{"compound": "amorphous In-Zn mixed oxide with a molar In-to-Zn ratio of 1:2", "system": "O atom (bonded to 2 In and 2 Zn; 3.36 Å from the defect) at interstitial H (charge -1; as a hydroxyl; nearest metals Zn at 2.5 Å, In at 2.8 Å, Zn at 2.9 Å, Zn at 3.1 Å and In at 3.1 Å)", "method": "HSE06 on r2SCAN geometries", "remark": "such values missed their lab check; a learned potential made the glass; it may ionize in a larger cell; metals trap two of the electrons, and in HSE06 such forms are almost never as stable as charge +1", "quadrupole coupling C_Q of ¹⁷O [MHz]": 4.87}
{"compound": "amorphous In-Ga-Zn oxide (In:Ga:Zn = 3:2:1)", "system": "O atom (bonded to 2 In and 2 Ga; 3.40 Å from the defect) at interstitial H (charge +1; as a hydroxyl; nearest metals Ga at 2.5 Å, In at 2.6 Å, In at 2.8 Å, In at 3.1 Å and In at 3.3 Å)", "method": "r²SCAN", "remark": "such values missed their lab check; a learned potential made the glass", "quadrupole coupling C_Q of ¹⁷O [MHz]": -2.29, "field-gradient asymmetry η": 0.89}
{"compound": "amorphous In-Ga-Zn oxide (In:Ga:Zn = 4:1:1)", "system": "O atom (of a hydroxyl; neighbours In at 2.16 Å (which has 6 O), In at 2.32 Å (6 O), In at 2.48 Å (6 O); H at 0.983 Å; 0.98 Å from the defect) at interstitial H (charge -1; as a hydroxyl; nearest metals In at 2.5 Å, In at 2.5 Å, Zn at 2.5 Å, In at 2.8 Å and In at 3.0 Å)", "method": "LAK on r2SCAN geometries", "remark": "such values missed their lab check; a learned potential made the glass; metals trap two of the electrons, and in HSE06 such forms are almost never as stable as charge +1; includes a lasting rearrangement of the glass", "quadrupole coupling C_Q of ¹⁷O [MHz]": -5.85, "field-gradient asymmetry η": 0.50}
{"compound": "amorphous In-Ga-Zn oxide (In:Ga:Zn = 2:3:1)", "system": "O atom (bonded to 3 In at 2.05 to 2.11 Å), defect-free, quenched sample 7", "method": "HSE06 on r2SCAN geometries", "remark": "such values missed their lab check; a learned potential made the glass", "quadrupole coupling C_Q of ¹⁷O [MHz]": 4.39}
{"compound": "amorphous In-Zn mixed oxide with a molar In-to-Zn ratio of 2:1", "system": "O atom (bonded to 1 In and 2 Zn at 1.91 to 2.04 Å), quenched sample no. 5, free of defects", "method": "HSE06 on r2SCAN geometries", "remark": "such values missed their lab check; a learned potential made the glass", "quadrupole coupling C_Q of ¹⁷O [MHz]": 6.12}
{"compound": "amorphous In-Ga-Zn oxide (In:Ga:Zn = 1:4:1)", "system": "O atom (bonded to 1 In and 2 Ga at 1.85 to 2.04 Å), defect-free, quenched sample 7", "method": "HSE06 on r2SCAN geometries", "remark": "such values missed their lab check; a learned potential made the glass", "quadrupole coupling C_Q of ¹⁷O [MHz]": 5.67}
{"compound": "amorphous In-Zn mixed oxide with a molar In-to-Zn ratio of 1:5", "system": "O atom (of a hydroxyl; neighbours Zn at 1.96 Å (which has 3 O), Zn at 2.02 Å (4 O), Zn at 2.04 Å (4 O); H at 1.026 Å; 1.03 Å from the defect) at an O vacancy holding two H (charge +2; as one H on metal and a hydroxyl; the missing O was bonded to 4 Zn; nearest metals Zn at 1.7 Å, Zn at 2.0 Å, Zn at 2.2 Å, Zn at 2.6 Å and In at 3.1 Å)", "method": "LAK on r2SCAN geometries", "remark": "such values missed their lab check; a learned potential made the glass; includes a lasting rearrangement of the glass", "quadrupole coupling C_Q of ¹⁷O [MHz]": 3.47, "field-gradient asymmetry η": 0.85}
{"compound": "amorphous In-Ga mixed oxide with a molar In-to-Ga ratio of 2:1", "system": "O atom (bonded to 2 In and 2 Ga; 2.69 Å from the defect) at an O vacancy holding one H (charge +1; as H on metal; the missing O was bonded to 1 In and 2 Ga; nearest metals In at 1.6 Å, Ga at 1.9 Å, Ga at 3.2 Å, In at 3.2 Å and Ga at 3.3 Å)", "method": "HSE06 on r2SCAN geometries", "remark": "such values missed their lab check; a learned potential made the glass; includes a lasting rearrangement of the glass", "quadrupole coupling C_Q of ¹⁷O [MHz]": 1.35}
{"compound": "amorphous In-Ga mixed oxide with a molar In-to-Ga ratio of 1:5", "system": "O atom (bonded to 1 In and 2 Ga at 1.82 to 2.14 Å) (the higher in coupling of 2 such), quenched sample no. 4, free of defects", "method": "r²SCAN", "remark": "such values missed their lab check; a learned potential made the glass", "quadrupole coupling C_Q of ¹⁷O [MHz]": 6.24, "field-gradient asymmetry η": 0.35}
{"compound": "InGaZnO₄ with an amorphous structure", "system": "O atom (bonded to 3 In; 2.95 Å from the defect) at interstitial H (charge -1; as H on metal; nearest metals Zn at 1.6 Å, In at 1.9 Å, Zn at 2.5 Å, Ga at 3.5 Å and Ga at 3.5 Å)", "method": "HSE06 on r2SCAN geometries", "remark": "such values missed their lab check; a learned potential made the glass; usually not the lowest form at this charge", "quadrupole coupling C_Q of ¹⁷O [MHz]": 5.89}
{"compound": "amorphous Ga-Zn oxide (Ga:Zn = 1:1)", "system": "O atom (bonded to 4 Zn; 3.13 Å from the defect) at an O vacancy holding two H (charge 0; as two H on metals; the missing O was bonded to 2 Ga and 1 Zn; nearest metals Ga at 1.8 Å, Zn at 2.0 Å, Zn at 3.0 Å, Zn at 3.1 Å and Ga at 3.2 Å)", "method": "r²SCAN", "remark": "such values missed their lab check; a learned potential made the glass; includes a lasting rearrangement of the glass", "quadrupole coupling C_Q of ¹⁷O [MHz]": -2.48, "field-gradient asymmetry η": 0.72}
{"compound": "Ga₂O₃ with an amorphous structure", "system": "O atom (bonded to 3 Ga; 2.39 Å from the defect) at interstitial H (charge -1; as H on metal; nearest metals Ga at 1.7 Å, Ga at 1.9 Å, Ga at 2.8 Å, Ga at 3.2 Å and Ga at 3.3 Å)", "method": "HSE06 on r2SCAN geometries", "remark": "such values missed their lab check; a learned potential made the glass; usually not the lowest form at this charge", "quadrupole coupling C_Q of ¹⁷O [MHz]": 3.98}
{"compound": "amorphous In-Zn mixed oxide with a molar In-to-Zn ratio of 5:1", "system": "O atom (bonded to 4 In; 2.88 Å from the defect) at interstitial H (charge -1; as H on metal; nearest metals In at 1.7 Å, In at 1.8 Å, In at 2.7 Å, Zn at 3.4 Å and Zn at 3.6 Å)", "method": "HSE06 on r2SCAN geometries", "remark": "such values missed their lab check; a learned potential made the glass; usually not the lowest form at this charge", "quadrupole coupling C_Q of ¹⁷O [MHz]": 2.01}
{"compound": "amorphous Ga-Zn mixed oxide with a molar Ga-to-Zn ratio of 1:2", "system": "O atom (bonded to 1 Ga and 2 Zn at 1.81 to 1.91 Å), quenched sample no. 5, free of defects", "method": "r²SCAN", "remark": "such values missed their lab check; a learned potential made the glass", "quadrupole coupling C_Q of ¹⁷O [MHz]": 4.63, "field-gradient asymmetry η": 0.17}
{"compound": "amorphous Ga-Zn oxide (Ga:Zn = 5:1)", "system": "O atom (bonded to 3 Ga at 1.84 to 2.05 Å), defect-free, quenched sample 8", "method": "HSE06 on r2SCAN geometries", "remark": "such values missed their lab check; a learned potential made the glass", "quadrupole coupling C_Q of ¹⁷O [MHz]": 5.37}
{"compound": "amorphous In-Ga mixed oxide with a molar In-to-Ga ratio of 3:1", "system": "O atom (bonded to 3 In at 2.07 to 2.12 Å), quenched sample no. 6, free of defects", "method": "r²SCAN", "remark": "such values missed their lab check; a learned potential made the glass", "quadrupole coupling C_Q of ¹⁷O [MHz]": 4.28, "field-gradient asymmetry η": 0.42}
{"compound": "amorphous In-Ga oxide (In:Ga = 1:2)", "system": "O atom (bonded to 1 In and 2 Ga; 3.21 Å from the defect) at an O vacancy (charge +2; the missing O was bonded to 2 Ga; nearest metals Ga at 2.2 Å, Ga at 2.7 Å, Ga at 2.9 Å, In at 3.4 Å and In at 3.5 Å)", "method": "HSE06 on r2SCAN geometries", "remark": "such values missed their lab check; a learned potential made the glass", "quadrupole coupling C_Q of ¹⁷O [MHz]": 5.80}
{"compound": "a-InGaZnO (In:Ga:Zn = 1:1:2)", "system": "O atom (bonded to 1 In, 1 Ga and 1 Zn; 2.82 Å from the defect) at an O vacancy holding one H (charge +1; as H on metal; the missing O was bonded to 1 Ga and 3 Zn; nearest metals Zn at 1.8 Å, Zn at 1.8 Å, Zn at 2.2 Å, Ga at 2.7 Å and Zn at 3.3 Å)", "method": "HSE06 on r2SCAN geometries", "remark": "such values missed their lab check; a learned potential made the glass", "quadrupole coupling C_Q of ¹⁷O [MHz]": 4.00}
{"compound": "amorphous Ga-Zn mixed oxide with a molar Ga-to-Zn ratio of 2:1", "system": "O atom (bonded to 2 Ga and 1 Zn; 3.13 Å from the defect) (the higher in coupling of 2 such) at an O vacancy holding two H (charge +2; as one H on metal and a hydroxyl; the missing O was bonded to 2 Ga and 2 Zn; nearest metals Ga at 1.9 Å, Zn at 1.9 Å, Ga at 2.4 Å, Zn at 2.5 Å and Zn at 3.3 Å)", "method": "HSE06 on r2SCAN geometries", "remark": "such values missed their lab check; a learned potential made the glass", "quadrupole coupling C_Q of ¹⁷O [MHz]": 5.17}
{"compound": "a-InGaZnO (In:Ga:Zn = 3:1:1)", "system": "O atom (bonded to 1 In, 1 Ga and 1 Zn; 1.72 Å from the defect) at interstitial H (charge -1; as a hydroxyl; nearest metals Ga at 2.4 Å, In at 2.5 Å, In at 2.6 Å, Ga at 2.9 Å and In at 3.1 Å)", "method": "LAK on r2SCAN geometries", "remark": "such values missed their lab check; a learned potential made the glass; it may ionize in a larger cell; metals trap two of the electrons, and in HSE06 such forms are almost never as stable as charge +1; includes a lasting rearrangement of the glass", "quadrupole coupling C_Q of ¹⁷O [MHz]": 4.83}
{"compound": "amorphous In-Ga oxide (In:Ga = 1:1)", "system": "O atom (bonded to 1 In and 2 Ga; 2.88 Å from the defect) at an O vacancy holding two H (charge +2; as one H on metal and a hydroxyl; the missing O was bonded to 2 In and 1 Ga; nearest metals Ga at 1.8 Å, In at 2.3 Å, In at 2.9 Å, In at 3.7 Å and Ga at 3.7 Å)", "method": "LAK on r2SCAN geometries", "remark": "such values missed their lab check; a learned potential made the glass", "quadrupole coupling C_Q of ¹⁷O [MHz]": 3.75}
{"compound": "a-InGaZnO (In:Ga:Zn = 2:1:3)", "system": "O atom (bonded to 2 In, 1 Ga and 1 Zn at 1.87 to 2.20 Å), quenched sample no. 4, free of defects", "method": "HSE06 on r2SCAN geometries", "remark": "such values missed their lab check; a learned potential made the glass", "quadrupole coupling C_Q of ¹⁷O [MHz]": 2.72}